Simulation summary

Crystal  Case  Functional  Remark  Result
clean (0001) surface of ruthenium  reaction [C6H17N2Si]* + MoO2Cl2 → Cl* + [C6H17N2Si]MoO2Cl* at a full inhibitor layer of bis(dimethylamino)dimethylsilane (bound by SiMe2(NMe2)2 → SiC6H17N2* + ½ H2; 1.9 per nm²), 1.57 nm² periodic slab model  r2SCAN+rVV10  not checked against measurements; from a constrained structure, not a true saddle; the adsorbed precursor is ionized, so this holds only at about one per cell  barrier height measured from the adsorbed state 0.86 eV
Si(111) with one H bonded to every outermost Si atom  etch step (*Si)3SiH + H2O(g) + NH3(g) → (*Si)3Si(OH) + H2(g) + NH3(g) (H2O replacing H, with NH3 as the proton's relay), in-plane supercell area: 1.15 nm2  RPBE//r2SCAN+rVV10  r2SCAN+rVV10 missed its lab check on barriers; a higher saddle may lie on the way; the saddle covers only part of the step  barrier height measured from the adsorbed state 1.06 eV; TS energy relative to separated reactants 1.04 eV; reverse barrier height referenced to the adsorbed products 1.42 eV
otherwise H-covered 4H-SiC(0001) with bilayer steps  reaction NH2* → NH* + H* (decomposition of an adsorbed fragment; the group's H moves to a surface C atom that is two bonds from its site) at two neighbouring atoms of a step's edge (C-NH2 and bare C), 2.62 nm² cell  HSE06-D3(BJ)//r2SCAN+rVV10  r2SCAN+rVV10 missed its lab check on barriers; the reference surface relaxed to a lower form  ΔE‡ 1.30 eV; reverse barrier 1.63 eV
amorphous Si3N4 with 4.3 NH2 and 4.3 NH per nm²  reaction N-H* + ZrCp(NMe2)3 → N-Zr(NMe2)3* + CpH (ZrCp(NMe2)3 = (cyclopentadienyl)tris(dimethylamido)zirconium), 1.16 nm² cell  optB88-vdW//r2SCAN+rVV10  r2SCAN+rVV10 missed its lab check on barriers; its edge-sharing tetrahedra may be unusually reactive; one patch of a glass that a learned potential made; the slab has a lower form  barrier height measured from the adsorbed state 1.45 eV; TS energy relative to separated reactants 0.15 eV
Ge(001) surface with a 2×1 surface unit cell and Cl termination  reaction SiH4(g) + Cl* → H* + SiH3Cl(g) (exchange with a surface group; the two bonds swap partners) at a surface Ge atom, 2.56 nm² simulation cell  rev-vdW-DF2//r2SCAN+rVV10  not checked against measurements  ΔE‡ (from the adsorbed state) 1.15 eV; transition state energy with respect to the isolated reactants 1.05 eV; Eb,rev referenced to the adsorbed products 1.31 eV; overall reaction barrier, maximum energy rise from any state to a subsequent state, including product desorption 1.15 eV
hydroxylated α-Al2O3(0001) with 15.3 bridging OH/nm²  reaction O-H* + O-MoF5* → (O)2MoF4* + HF (later ligand exchange; following O-H* + MoF6 → O-MoF5* + HF; the grafted Mo is bonded to one O of the surface), 1.37 nm² simulation cell  r2SCAN+rVV10  this method missed its lab check on barriers; a higher saddle may lie on the way; a lower path may exist  ΔE‡ 1.40 eV; Eb,rev referenced to the adsorbed products 0.97 eV
methylated amorphous SiO2 with 2.8 Si-CH3/nm² and 1.4 OH/nm² (model of SiOCH)  reaction C4H10O3P* + H2 → BuPO3H2 + H* at a full inhibitor layer of butylphosphonic acid (bound by BuPO3H2 + OH* → PC4H10O3* + H2O; 0.7 per nm²), 1.45 nm² periodic slab model  optB88-vdW//r2SCAN+rVV10  r2SCAN+rVV10 missed its lab check on layers' densities and losses; one patch of a glass that a learned potential made; the slab may have a lower form  barrier height measured from the adsorbed state 1.80 eV; TS energy relative to separated reactants 1.66 eV; energy of the adsorbed products relative to the separated reactants 1.02 eV; energy of the separated products relative to the separated reactants 1.78 eV; desorption energy of the gaseous by-product 0.76 eV
amorphous MgSiO3 network  reaction Si-O + H2O → Si-OH + H-O of one molecule with one Si-O bond, one typical bond, r(Si–O) = 1.62 Å, CN(attacked Si) = 4 O, CN(leaving O) = 1 Si + 2 Mg, θ at O = 98°, 130° relative to the bond  r2SCAN+rVV10  barely checked against measurements; a learned potential made the glass; other bonds change too; probably about 0.2 eV too low, to judge by coupled cluster on molecules; the search is unsure in glasses with a metal; includes the molecule's move from another atom, where it may react more easily; the attacked bond doesn't fully break  barrier height from the molecule's lowest-energy configuration adjacent to the bond 2.78 eV
hydroxylated monoclinic ZrO2(-111), with 4.5 bridging OH per nm²  reaction O-H* + Mo(MeCp)(CO)2(NO) → O-Mo(CO)2(NO)* + MeCpH (Mo(MeCp)(CO)2(NO) = dicarbonyl(methylcyclopentadienyl)(nitrosyl)molybdenum), 1.33 nm² cell  r2SCAN+rVV10  this method missed its lab check on barriers  barrier height measured from the adsorbed state 1.06 eV; TS energy relative to separated reactants -0.02 eV
bare a-HfO2 slab  etch step CF3I(g) → CF3 (on 1 Hf and 1 O) + I (on 1 Hf) (CF3I breaking its C-I bond), in-plane supercell area: 1.19 nm2  HSE06-D3(BJ)//r2SCAN+rVV10  not checked against measurements; one patch of a glass that a learned potential made  barrier height measured from the adsorbed state 2.00 eV; TS energy relative to separated reactants 1.01 eV; reverse barrier 3.36 eV
a-Si2N2O (NH2: 1.7 nm⁻², OH: 3.4 nm⁻², NH: 3.4 nm⁻²)  reaction N-H* + SiH3Cl → N-SiH3* + HCl, 1.18 nm² periodic slab model  optB88-vdW//r2SCAN+rVV10  r2SCAN+rVV10 missed its lab check on barriers; its edge-sharing tetrahedra may be unusually reactive; one patch of a glass that a learned potential made; the saddle may be that of another motion; the slab has a lower form  barrier height measured from the adsorbed state 0.67 eV; TS energy relative to separated reactants 0.16 eV
H-passivated Si(001)-2×1, except at the reaction site, with a single As atom in the closest non-bonded top-layer site of the same type  reaction Cl* + H* → HCl(g) (recombinative desorption) at neighbouring atoms of two dimers in one row (Si-Cl and Si-H), no H on As, 2.36 nm² surface cell  RPBE//r2SCAN+rVV10  r2SCAN+rVV10 missed its lab check on barriers  ΔE‡ 2.70 eV; Eb,rev referenced to the adsorbed products -0.01 eV; overall reaction barrier, maximum energy rise from any state to a subsequent state, including product desorption 2.74 eV
H-covered Si(001)-2×1, with one Ge atom just under the site  reaction H* + H* → H2(g) (recombinative desorption) at neighbouring atoms of two dimers in one row (Si-H and Si-H), 2.36 nm² cell  ωB97M-V//r2SCAN+rVV10  r2SCAN+rVV10 missed its lab check on barriers  ΔE‡ 2.82 eV; Eb,rev referenced to the adsorbed products 0.14 eV; overall reaction barrier, maximum energy rise from any state to a subsequent state, including product desorption 2.82 eV
Mo(110), with half a layer of O in threefold hollows (2×1)  reaction H2 → H* + H* (with one H going to the surface's O), 1.12 nm² cell  r2SCAN+rVV10  this method missed its lab check on barriers  barrier height measured from the adsorbed state 0.69 eV; TS energy relative to separated reactants 0.58 eV
H/AlN(0001)  reaction Mg(C5H5)2(g) + H* → MgC5H5* + C5H6(g) (exchange with a surface group; the molecule's C atom bonds to the surface group's H atom, and the rest of the molecule stays on the surface) at a surface Al atom, H adatoms at 0.75 per surface atom, 1.00 nm² cell  HSE06-D3(BJ)//r2SCAN+rVV10  not checked against measurements  Ea from an intermediate 2.15 eV; transition state energy with respect to the isolated reactants -0.65 eV
a-SiN:H with 20 at.% H (Si44N62H26 model)  reaction Si-N + H2S → Si-SH + H-N of one molecule with one Si-N bond, at one 1.79 Å bond picked for a low transition state, with the attacked Si bonded to 1 H and 3 N, and the leaving N to 1 H and 2 Si at angles of 119° and 126° to the bond  r2SCAN on r2SCAN+rVV10 geometries  barely checked against measurements; the glass is a bond-switching model; probably about 0.2 eV too low, to judge by coupled cluster on molecules  barrier height from the molecule's lowest-energy configuration adjacent to the bond 0.41 eV
Ag(111) with a terrace Br density of 0.9 per nm²  etch step *AgBr + *Br → AgBr2(g) (the Ag is an adatom, and takes Br from the terrace), in-plane supercell area: 1.15 nm2  r2SCAN+rVV10  not checked against measurements  kinetic barrier 0.05 eV; reverse barrier height referenced to the adsorbed products 0.07 eV
bare W(110)  reaction MeSO3H → CH3O3S* + H* (by C-H scission; MeSO3H = methanesulfonic acid), 1.13 nm² cell  optB88-vdW//r2SCAN+rVV10  r2SCAN+rVV10 missed its lab check on barriers; a lower path may exist; a lower, reacted state exists  barrier height measured from the adsorbed state 0.68 eV
TiN(111), with a full layer of F in the places of the next N  reaction F* + BuSH → SBu* + HF (BuSH = butanethiol), 0.93 nm² cell  RPBE//r2SCAN+rVV10  r2SCAN+rVV10 missed its lab check on barriers  barrier height measured from the adsorbed state 2.01 eV; TS energy relative to separated reactants 2.29 eV
a-Ta2O5 with an OH site density of 4.7 sites/nm²  reaction C5H7O2* + H2O → Hacac + OH* at a full inhibitor layer of acetylacetone (enol) (bound by Hacac + OH* → C5H7O2* + H2O; 3.1 per nm²), 1.27 nm² periodic slab model  r2SCAN+rVV10  this method missed its lab check on layers' densities and losses; one patch of a glass that a learned potential made; the slab has a lower form; the top comes before the co-reactant splits  barrier height measured from the adsorbed state 0.46 eV; TS energy relative to separated reactants -0.11 eV